crystal; space group; case; functional; lowest zone-centre optic mode frequency (negative when imaginary) [cm⁻¹]
Ge2 Hf1 S8 Zr1; P2, no. 3; -; MACE-MPA-0 (machine-learned potential); 37.74
Mo1 S2 Se2 W1; -; 2D sheet, biaxial strain ε∥ = +2.25%; GGA-PBE; 109.8